When trigonal Mg2Al2S2Se3 (No. 164) is calculated with rVV10, the orientationally averaged effective hole mass (harmonic average) is 0.528 mₑ, the modulus of rigidity (Hill average) is 21.91 GPa, the Young's modulus (Voigt–Reuss–Hill average) is 55.93 GPa, the elastic modulus C11 is 97.45 GPa and the elastic modulus C12 is 33.65 GPa.
When MgLi2SiTe4 (I-42m) (-2% uniaxial strain along [100]) is calculated with r2SCAN+SOC, the strain energy E_s is 0.837 meV/atom and the σ_uniaxial (tensile > 0) is -0.427 GPa.
We ran r2SCAN meta-GGA on cubic K2LiAlH6 (No. 225) (ε_biax = +1.6% in the (001) plane) and found that its calculated minimum direct energy gap is 3.432 eV.
We ran optB88-vdW on hexagonal Zr6PtSi2 (No. 189) and found that its formation enthalpy is -0.70 eV per atom.
When V6C3N (R3) is calculated with r2SCAN meta-GGA, the density of electronic states g(E) within roughly 0.2 eV on either side of the Fermi level is 0.634 states/eV per atom.
We ran HSE06 hybrid DFT on ZrMo3C2N2 (Pmmm) and found that its calculated E_gap is 0.00 eV.
When rhombohedral CaCu4P2 (No. 166) is calculated with MACE-MPA-0 (machine-learned potential), the modulus of rigidity (Hill average) is 36.72 GPa, the Young's modulus (Voigt–Reuss–Hill average) is 97.97 GPa, the elastic modulus C11 is 178.9 GPa, the elastic modulus C12 is 91.75 GPa, the elastic modulus C13 is 46.56 GPa and the elastic modulus C33 is 166.5 GPa.
When Ni9GaGe2 (P-3m1) is calculated with r2SCAN+rVV10, the average volume per atom is 10.9 Å^3/atom.
When 2H-WTe2 is calculated with rev-vdW-DF2, the lowest zone-center optical phonon frequency (negative if imaginary) is 22.68 cm^-1, the mean phonon thermal conductivity κ_ph at a temperature of 300 K is 15.43 W/m-K, the κ_lat ⊥ c at 300 K is 21.96 W/m-K, the κ_L,c(300 K) is 2.378 W/m-K and the lattice thermal conductivity (κ_xx + κ_yy + κ_zz)/3 at 300 K with one isotope per element is 15.89 W/m-K.
When monoclinic Nb2CP2 (No. 12) is calculated with DFT-LDA, the density of electronic states g(E) within roughly 0.2 eV on either side of the Fermi level is 0.312 states/eV per atom.
When monoclinic LaAuO3 (No. 11) is calculated with SevenNet-l3i5+D3(BJ) (machine-learned potential), the bulk modulus K is 101 GPa.
We ran HSE06 hybrid DFT on trigonal Al3BN3P (No. 156) and found that its calculated E_gap is 2.41 eV.
We ran PBEsol+D3(BJ) on Cl3F (Cmc21) and found that its average volume per atom is 22.0 Å^3/atom.
We ran DFT (PBEsol) on SrPdPt2O6 (Cmmm) and found that its formation enthalpy is -1.10 eV per atom.
We ran HSE06 hybrid DFT on rhombohedral LaFe2Si (No. 166) (remark: doubtful) and found that its elastic modulus C44 is 8.51 GPa, its ν_H is 0.342, its polycrystalline longitudinal elastic wave velocity v_l is 4.339 km s⁻¹, its S-wave velocity of the polycrystalline material is 2.127 km s⁻¹ and its Debye temperature from elastic constants is 262.2 K.
When Lu2Ni2Te (P-6m2) is calculated with PET-OMat-S (machine-learned potential), the average volume per atom is 21.2 Å^3/atom.